DFT results

- elpasolite Cs2NaYBr6, (001) in-plane biaxial strain of +1.6%: LDA electron effective mass m* 1.05 m_e
- Ba3SiO (Pm-3m): HSE formation energy from the elements -1.3 eV atom⁻¹